formula & space group & method & remark & result \\
\hline
C$_{12}$H$_{12}$N$_{10}$O$_{10}$S$_{2}$Zn & P$\bar{1}$ & r2SCAN+rVV10 & - & calculated min. direct gap 3.74 eV \\
Cs2PmUSe4 & P2/m & HSE06 & 4f levels left out & calculated min. direct gap 0.75 eV \\
NiCoFeO$_{4}$ & Imma & HSE06 & - & calculated min. direct gap 2.61 eV \\
SrEuAuBi & F$\bar{4}$3m & HSE06 & - & calculated min. direct gap 0.62 eV \\
Li$_{7}$CmO$_{6}$ & P1 & r2SCAN & - & calculated min. direct gap 0.40 eV \\
CsSrTaS$_{4}$ & P2$_{1}$/m & HSE06 & - & calculated min. direct gap 3.55 eV; calculated fundamental gap including spin–orbit effects 3.51 eV; calculated direct band gap with SOC 3.55 eV \\
Cs$_{3}$Pu$_{2}$Br$_{7}$ & Cmmm & HSE06 & - & calculated min. direct gap 0.93 eV \\
CsAl$_{3}$P$_{6}$O$_{20}$ & Aea2 & HSE06 & - & calculated min. direct gap 7.48 eV; calculated fundamental gap including spin–orbit effects 7.48 eV \\
LiTlSrO$_{3}$ & P2$_{1}$/m & HSE06 & - & calculated min. direct gap 2.70 eV; calculated fundamental gap including spin–orbit effects 2.48 eV; calculated direct band gap with SOC 2.70 eV \\
AgVTeO$_{5}$ & P2$_{1}$/c & HSE06 & - & calculated min. direct gap 3.95 eV; calculated fundamental gap including spin–orbit effects 3.80 eV; calculated direct band gap with SOC 3.89 eV \\
K$_{2}$H$_{4}$TeO$_{6}$ & C2/c & HSE06 & - & calculated min. direct gap 4.87 eV; calculated fundamental gap including spin–orbit effects 4.88 eV; calculated direct band gap with SOC 4.88 eV \\
Ba2TcF8 & C2/m & HSE06 & - & calculated min. direct gap 5.44 eV \\
Fr$_{2}$AsOF$_{5}$ & I4mm & HSE06 & - & calculated min. direct gap 5.24 eV; calculated fundamental gap including spin–orbit effects 5.08 eV; calculated direct band gap with SOC 5.20 eV \\
Na2PbHgBr6 & R3 & HSE06 & - & calculated min. direct gap 3.11 eV; calculated fundamental gap including spin–orbit effects 2.57 eV; calculated direct band gap with SOC 2.94 eV \\
SrGa$_{2}$I$_{6}$ & R3 & HSE06 & - & calculated min. direct gap 3.51 eV; calculated fundamental gap including spin–orbit effects 3.31 eV; calculated direct band gap with SOC 3.40 eV \\
Cs$_{2}$CrH$_{5}$ & P4/mmm & HSE06 & - & calculated min. direct gap 3.61 eV \\